DFT results

Q: What does HSE06@PBE give for InB2Al3N6 (P1) (remark: doubtful: the cells may differ in a second way, such as a distortion that only some of them made, so their differences needn't come from the stated change)?
A: The theoretical band gap is 3.9 eV.

Task: estimate the RPBE result for Cd substituting for Pb in La5Pb3 (P63/mcm) (16.7% Cd).
Answer: electronic DOS in a window of about ±0.4 eV centered on the Fermi energy 1.230 states/eV per atom

Q: What does PBE give for BaSrZrTiO6 (Pmmm) (remark: doubtful)?
A: The harmonic mean of the directional hole effective masses is 1.375 m0.

Task: estimate the PET-OMat-S (machine-learned potential) result for tetragonal Fe2 Ni1 O3 (No. 139).
Answer: bulk modulus B 150 GPa